Task: estimate the MACE-MPA-0 (machine-learned potential) result for a neutral Co vacancy in CoNi2 in Immm (27-atom cell, Ni-rich).
Answer: E_f 1.7 eV

Q: What does PET-OMAD-S (machine-learned potential) give for a neutral Pd-on-Au antisite in Pd5Au2Cu in I4/mmm (32-atom cell, from the pure elements)?
A: The E_f is 0.2 eV.

Task: estimate the PET-OMat-S (machine-learned potential) result for a neutral Ga vacancy in BaPd3Ga4 in P4/mmm (32-atom cell, from the pure elements).
Answer: E_f 1.4 eV

Q: What does vdW-DF2 give for neutral V_Si (site 2 of 2) in Fe₂AlSi in Pm3̄m (32-atom host supercell, chemical potentials taken from the elemental phases) (remark: doubtful: it includes the strain energy of another functional's geometry)?
A: The E_f is 2.3 eV.

Task: estimate the PBEsol result for neutral Ti_Ru (site 2 of 2) in Ti₈Ru₃Pd in P4/mmm (48-atom host supercell, chemical potentials taken from the elemental phases).
Answer: E_f 2.0 eV

Task: estimate the MS-B86bl result for neutral V_O in CdGa₂O₄ in P4̄2m (28-atom host supercell, chemical potentials taken from the elemental phases) (remark: doubtful: it includes the strain energy of another functional's geometry).
Answer: E_f 3.5 eV

Q: What does r²SCAN give for neutral V_As (next to 4 Al) in InAl₃As₄ in I2₁2₁2₁ (32-atom host supercell, chemical potentials taken from the elemental phases)?
A: The E_f is 4.5 eV.

Task: estimate the PET-MAD-S 1.6 (machine-learned potential) result for neutral V_Si (site 6 of 13) in Sn₃Si₁₃ in Cm (48-atom supercell, Si-rich conditions).
Answer: E_f 1.3 eV

Task: estimate the MACE-MPA-0 (machine-learned potential) result for neutral Ge_Sn in SnGe₆Si in Amm2 (32-atom host supercell, chemical potentials taken from the elemental phases).
Answer: E_f -0.3 eV

Task: estimate the r²SCAN result for a neutral La vacancy (next to 6 S) in La3SeS2 in P-3m1 (24-atom cell, from the pure elements) (remark: doubtful).
Answer: E_f 2.4 eV

Q: What does MACE-MPA-0 (machine-learned potential) give for neutral V_La in LaRuSn in C2/m (36-atom host supercell, chemical potentials taken from the elemental phases)?
A: The E_f is 3.7 eV.

Q: What does PBEsol give for a neutral Se vacancy in CsAuSe2S in C2/c (30-atom cell, from the pure elements)?
A: The E_f is 0.2 eV.

Task: estimate the r2SCAN+SOC result for neutral V_C (next to 1 Hf and 5 Ti) in HfTi₃C₂Si₂ in Pm (32-atom host supercell, chemical potentials taken from the elemental phases) (remark: doubtful: it includes the strain energy of another functional's geometry).
Answer: E_f 2.7 eV

Q: What does r²SCAN give for neutral V_Pd (13-fold site) in La₂Rh₂Pd₄B in P4/mmm (36-atom host supercell, chemical potentials taken from the elemental phases)?
A: The E_f is 1.4 eV.

Q: What does MACE-MPA-0 (machine-learned potential) give for neutral In_Zn in ZrCoZnIn in F4̄3m (32-atom host supercell, chemical potentials taken from the elemental phases)?
A: The E_f is 1.0 eV.

Q: What does r2SCAN+SOC give for neutral Ti_Pd in Ti₂PdN in R3̄m (28-atom host supercell, chemical potentials taken from the elemental phases) (remark: doubtful: it includes the strain energy of another functional's geometry)?
A: The E_f is 0.7 eV.

Q: What does HSE06 give for a neutral Y vacancy in Mg3Y3Pt2Cu in P31m (27-atom cell, from the pure elements) (remark: doubtful: it includes the strain energy of another functional's geometry)?
A: The E_f is 2.8 eV.

Task: estimate the PBEsol result for neutral V_In (12-fold site) in Ca₃Zn₈In₃ in C2/m (28-atom host supercell, chemical potentials taken from the elemental phases) (remark: doubtful).
Answer: E_f 1.4 eV

Q: What does r²SCAN give for a neutral Zr vacancy in Mg2ZrRh in C2/m (32-atom cell, from the pure elements)?
A: The E_f is 2.3 eV.

Task: estimate the PBEsol result for neutral V_K in KCd₄As₃ in R3̄m (32-atom host supercell, chemical potentials taken from the elemental phases).
Answer: E_f 2.2 eV

Task: estimate the LAK result for neutral V_Al in HfCrRuAl in F4̄3m (32-atom host supercell, chemical potentials taken from the elemental phases) (remark: doubtful: it includes the strain energy of another functional's geometry).
Answer: E_f 4.9 eV

Task: estimate the r2SCAN+rVV10 result for a neutral O vacancy (site 3 of 4) in MgCrP2O7 in C2 (33-atom cell, from the pure elements).
Answer: E_f 4.6 eV

Task: estimate the LDA result for neutral V_Rb (6-fold site) in Rb₄IrO₄ in C2/m (36-atom host supercell, chemical potentials taken from the elemental phases) (remark: doubtful: it includes the strain energy of another functional's geometry).
Answer: E_f 2.2 eV

Task: estimate the r²SCAN result for neutral Bᵢ in Sn₂Te₃ in R3̄m (35-atom supercell, Sn-rich conditions) (remark: doubtful: it includes the strain energy of another functional's geometry).
Answer: E_f 1.6 eV

Task: estimate the LDA result for a neutral Sn interstitial in Sn2Ge5C in Pm (32-atom cell, from the pure elements) (remark: doubtful: it includes the strain energy of another functional's geometry).
Answer: E_f 1.8 eV

Q: What does r²SCAN give for neutral V_Al in Ca₄Cu₃Al in Pmm2 (32-atom host supercell, chemical potentials taken from the elemental phases)?
A: The E_f is 0.8 eV.

Q: What does PBEsol give for neutral V_Hf (4-fold site) in Hf₅IrGa₂ in Fmmm (32-atom host supercell, chemical potentials taken from the elemental phases)?
A: The E_f is 2.0 eV.

Q: What does PBEsol give for neutral V_S (next to 2 In and 1 Sc) in a sheet of ScInS₃ (20-atom host supercell, chemical potentials taken from the elemental phases)?
A: The E_f is 1.9 eV.

Task: estimate the LAK result for neutral Hᵢ in Cd₆SSe₅ in Cmmm (24-atom host supercell, chemical potentials taken from the elemental phases) (remark: doubtful: it includes the strain energy of another functional's geometry).
Answer: E_f 1.0 eV

Q: What does LDA give for neutral Ga_Zr (site 1 of 2) in Zr₆GaAl in P6̄m2 (48-atom host supercell, chemical potentials taken from the elemental phases) (remark: doubtful: it includes the strain energy of another functional's geometry)?
A: The E_f is -0.1 eV.

Task: estimate the LDA result for a neutral C interstitial in Mo5Cr3N8 in Pmm2 (32-atom cell, from the pure elements) (remark: doubtful: it includes the strain energy of another functional's geometry).
Answer: E_f 2.3 eV

Q: What does BEEF-vdW give for neutral Geᵢ in LaYRh₂Ge₄ in C2/m (32-atom host supercell, chemical potentials taken from the elemental phases) (remark: doubtful: it includes the strain energy of another functional's geometry)?
A: The E_f is 1.0 eV.